compound, space group, case, method, "nearest-neighbour Au–N distance, charge state -2 [Å]", Au dopant offset from the lattice site at q = -2 [Å]
YAl3N4, Cm, "Au dopant on an Al site (Au_Al), alloy with ordered site occupancy, 2a crystallographic site with 4 adjacent nitrogen atoms, 1.96 Å away on average", r2SCAN, 2.11, 0.63